## Fe2PdPt in P4/mmm
HSE06 results
cell volume per atom: 14 Å^3/atom

## Al2As2InN in Cm
PBEsol results
frequency of the lowest Γ-point optical mode (negative values denote imaginary frequencies): 61.03 cm-1

## hexagonal PtSn, +0.75% (0001) biaxial strain
PBEsol results
DOS within ~0.2 eV of EF: 0.369 states/eV per atom
mean Fermi speed: 9.792 10⁵ m/s
E_strained − E_unstrained: 1.999 meV per atom
⟨σ∥⟩ (tension positive): 1.952 GPa

## AgMgZn in I4mm
HSE06 results
remark: doubtful: the k-mesh, or the interpolation on it, may be too coarse
DOS within ~0.2 eV of EF: 0.232 states/eV per atom
mean Fermi speed: 12.18 10⁵ m/s